DFT results

L-Mg2NF, V_F
functional: DD-RSH-CAM
(0/+) level relative to the valence band maximum: 3.09 eV
donor ionization energy (0/+): 1.80 eV
acceptor ionization energy (-/0): 3.91 eV
(-/0) level's depth below the conduction band minimum: 0.97 eV

alpha-quartz SiO2 [P3221], Si vacancy
functional: PBE0
remark: the host may rearrange around v_Si(-2)
metastable (2-/-) level relative to the valence band maximum: 4.59 eV

monoclinic hafnium oxide, nearest-neighbor S_O–S_O pair
functional: HSE06
remark: S_O–S_O(+6) may not be converged; the host may rearrange around S_O–S_O(+6); a level of S_O–S_O may be missing
binding energy of the complex (isolated defects minus complex) for (S_O-S_O)^•••••• from S_O^•• + S_O^••••: -0.03 eV

BiMn7O12 [Cm]
functional: r2SCAN+U
density of states at the Fermi energy including spin-orbit interaction: 0.13 per eV per atom

spinel CdSc2Se4, V_Cd, in the growth limit that most favours this defect
functional: r2SCAN+rVV10 with HSE06 band edges
remark: further charges may be stable
formation energy with the Fermi level at midgap: 1.04 eV

NiSnF4 [C2]
functional: HSE06
calculated energy band gap of an isolated layer: 5.32 eV

RbCdCl3 [Pnma], interstitial Cl
functional: r2SCAN+rVV10 with HSE06 band edges
unpaired electron count at charge +1: 0.00
unpaired electron count at charge 0: 1
unpaired electron count at charge -1: 0.00

ZnAlAsSe [R3m], N_Se
functional: r2SCAN with HSE06 band edges
acceptor ionization energy (-/0): 0.08 eV
(-/0) level's depth below the conduction band minimum: 2.34 eV

Bi3Te2S [P-3m1], dilute B solute on S's site
functional: r2SCAN+rVV10
heat of solution ΔH_sol at the solubility limit: 3.58 eV
solute misfit volume: -9.7 Å³ per solute atom

Ba6SrZr(BO3)6 [R-3], Tb_Sr
functional: r2SCAN with HSE06 band edges
remark: further charges may be stable
emission FWHM at 300 K for hole capture in charge state 0: 0.75 eV

Zn2VN3 [Cmc21], interstitial H, in the growth that favours it most
functional: r2SCAN with HSE06 band edges
formation energy with the Fermi level at midgap: 0.69 eV

WS2 [P-6m2], S vacancy, site 2g at 0 0 0.4, in the growth that favours it most
functional: r2SCAN+rVV10 with HSE06 band edges
remark: further charges may be stable
formation energy with the Fermi level at midgap: 1.92 eV

MgCN2 [R-3m], Si on N's site, in the growth that favours it most
functional: r2SCAN with HSE06 band edges
remark: further charges may be stable
formation energy in the +3 charge state with the Fermi level at the valence band maximum: 3.18 eV
formation energy in the +2 charge state with the Fermi level at the valence band maximum: 4.59 eV
formation energy in the +1 charge state with the Fermi level at the valence band maximum: 5.98 eV
formation energy in the 0 charge state with the Fermi level at the valence band maximum: 7.77 eV
formation energy in the -1 charge state with the Fermi level at the valence band maximum: 11.14 eV

BaGa2O3S [Imm2], (110) surface, ending in S over GaO and, on the other side, ending in O over O and BaGa2
functional: r2SCAN
average surface energy: 0.95 J m⁻²
occupied surface-state level above the bulk VBM: 1.05 eV
average isotropic surface stress (positive = tensile): 1.5 N/m

GeO2 [P42/mnm], Cu migration by the interstitial mechanism, rutile, charge +2, unpaired electrons: 1
functional: r2SCAN
migration energy along [0 0 1]: 0.40 eV
upper limit of the migration energy for three-dimensional diffusion: 2.27 eV

LaV3O9 [P21/m], Si_V, on the 2e position, fractional coordinates 0.74, 0.25, 0.35
functional: r2SCAN with HSE06 band edges
ZPL of the conduction-band-to-defect transition (initial charge state 0): 2.80 eV
dFC (electron capture, initial charge state 0): 1.13 eV
average phonon energy ⟨ħω⟩ for electron trapping at a defect of charge 0: 72 meV
lower bound to the Huang-Rhys S factor for electron capture at a centre in charge state 0: 15.6
classical energy barrier to non-radiative electron capture by the defect in charge state 0: 0.61 eV
vertical emission energy for radiative electron capture by the 0 state: 1.67 eV

Ba4P2O [Cmce], (0 1 0) slab, outermost layer Ba, subsurface P, from the bulk band edges
functional: r2SCAN+rVV10
VBM depth below vacuum: 3.19 eV

ordered Ta0.5Nb0.5O2 [C2/m], (1 1 0) slab, outermost layer O, subsurface O and Ta
functional: r2SCAN
average surface stress (fxx + fyy)/2 (positive in tension): 2.2 N/m

CaMn(BO3)2 [R-3], (01-12) slab, outermost layer half a plane of O, subsurface B, O, half a plane of O and CaMn
functional: r2SCAN+U
perpendicular relaxation of the outermost oxygen atoms away from the slab's central plane: -1.82 Å

Bi3ScS6 [R-3], (21-34) slab, outermost layer Bi2S3, subsurface S
functional: r2SCAN+rVV10
calculated surface electronic gap: 1.93 eV

La4CuO7 [C2/m], (2 0 -1) slab, outermost layer O, subsurface La
functional: r2SCAN
perpendicular relaxation of the outermost oxygen atoms away from the slab's central plane: -0.13 Å

Nb2Rh2GaSb [I-42d], (1 0 1) slab, outermost layer half a plane of Rh, subsurface NbSb, Rh and NbGa, from the bulk band edges
functional: r2SCAN
electron affinity: 3.86 eV

GdGa0.5Sc0.5O3 [Pnma], random alloy
functional: r2SCAN
average gallium–oxygen nearest-neighbour (NN) separation: 2.01 Å
average scandium–oxygen nearest-neighbour (NN) separation: 2.08 Å

AuAsO4 [C2/c], Mo on As's site
functional: r2SCAN with HSE06 band edges
(0/+) level relative to the valence band maximum: 2.08 eV
donor ionization energy (0/+): 1.63 eV
acceptor ionization energy (-/0): 3.08 eV
(-/0) level's depth below the conduction band minimum: 0.64 eV